Calculated properties

compound; symmetry; system; theory; result
OSc4Zr; C2/c, No. 15; -; r²SCAN+rVV10; bulk modulus 87 GPa
AlCl6Mn; C2, No. 5; (001) surface; r²SCAN+rVV10; surface energy 0.10 J/m²
HfZr2SnO8; P2; -; r2SCAN meta-GGA; net magnetic moment 0.00 μB per atom
C2HfTi; R-3m, No. 166; Pb as a dilute alloying solute; r2SCAN meta-GGA; "heat of solution of Pb 6.15 eV; heat of solution of Pb at saturation 6.15 eV; change of volume by one atom of Pb 21.2 Å³"
Ag40BS32Sb7; Cm, No. 8; -; r²SCANh; net magnetic moment 0.00 μB per atom
Ag6Dy3Sn5; Immm, No. 71; -; r²SCAN+rVV10; formation energy -0.41 eV per atom
AgCs2S4Ta; Fddd, No. 70; -; r²SCAN+rVV10; formation energy -1.25 eV per atom
In3S2Se2; C2/m, No. 12; -; r²SCAN+rVV10; volume 24.6 Å³ per atom
Ag40BiSb7S32; Cm; -; r²SCANh; "calculated band gap with spin-orbit coupling 1.54 eV; density 6.23 g/cm³; energy above competing phases 6 meV/atom"
O3Sn2; R-3, No. 148; H interstitial; the study of a defect in DD-RSH-CAM (with r²SCAN+rVV10's lattice and size correction); "defect's donor level by DD-RSH-CAM, below the conduction-band bottom 1.48 eV; defect's acceptor level by DD-RSH-CAM, above the valence-band top 2.49 eV; defect's deepest level by DD-RSH-CAM, from the nearer band edge 1.48 eV; formation energy of interstitial H⁺ at the valence-band top, from H2 gas, by DD-RSH-CAM -0.62 eV"
GeTc2; I4/mmm, No. 139; -; r2SCAN meta-GGA; "density 10.68 g/cm³; energy above competing phases 10 meV/atom; cohesive energy 5.58 eV/atom; states at Fermi level 0.50 per eV per atom"
Mo2O6Ta; P4_2/mnm, No. 136; -; HSE06 hybrid DFT; "largest atomic moment 1.56 μB; magnetisation 0.00 T; lead of parallel spins over the best other order -56 meV per magnetic atom"
AgAl2CuSe4; I-42m, No. 121; -; r2SCAN meta-GGA; volume 23.0 Å³ per atom
Br3GdI3Na3; R3, No. 146; -; r²SCAN+rVV10; volume 33.9 Å³ per atom
Sc4TiN4; R-3m; -; a learned potential, on slabs that it relaxed and DFT didn't; "mean surface energy of the equilibrium shape, from slabs that a learned potential relaxed and DFT didn't 1.59 J/m²; share of the equilibrium shape on its main form of face, from slabs that a learned potential relaxed and DFT didn't 74 %; flatness of the equilibrium shape, from slabs that a learned potential relaxed and DFT didn't 1.1; elongation of the equilibrium shape, from slabs that a learned potential relaxed and DFT didn't 1; sphericity of the equilibrium shape, from slabs that a learned potential relaxed and DFT didn't 0.85"
AuKTe; P6_3/mmc, No. 194; (11-20) surface; r2SCAN meta-GGA; surface energy 0.27 J/m²
N6Zn; C2, No. 5; -; HSE06 hybrid DFT; "calculated least direct gap 5.30 eV; density 2.36 g/cm³; energy above competing phases 483 meV/atom"
1T-PtSe2; P-3m1; scheme: MBD-FI, parts: layers; HSE06 without dispersion (on r²SCAN+rVV10's structures); exfoliation energy in HSE06 without a dispersion term -4.5 meV/Å²
NbTi2Zn; I4/mmm, No. 139; -; r2SCAN meta-GGA; formation energy -0.08 eV per atom
RbLiZn2O3; P42/mnm; (100) surface; r²SCAN+rVV10; surface energy 0.77 J/m²
I2OSr2; Ibam, No. 72; -; r2SCAN meta-GGA; formation energy -2.40 eV per atom
AgAsCdO4; Pnma, No. 62; -; r2SCAN meta-GGA; "density 5.98 g/cm³; energy above competing phases 12 meV/atom; cohesive energy 3.77 eV/atom"
Ga41Mo8; R-3, No. 148; -; r2SCAN meta-GGA; net magnetic moment 0.00 μB per atom
Hf6In2N; Fm-3m, No. 225; -; r2SCAN meta-GGA; "density 12.45 g/cm³; energy above competing phases 71 meV/atom; cohesive energy 5.85 eV/atom; states at Fermi level 0.99 per eV per atom"